Calculations on MgI2O6 (P3) (-0.8% biaxial strain in the (0001) plane) with PET-OMAD-S+D3(BJ) (machine-learned potential) (remark: doubtful: it relaxed to a cell whose proportions differ from the given one's by over 8%) yield a volume of 12.8 Å3/atom.
With PBEsol, we obtain for Mn2PCl (P3m1) (no spin) a volume of 12.8 Å3/atom.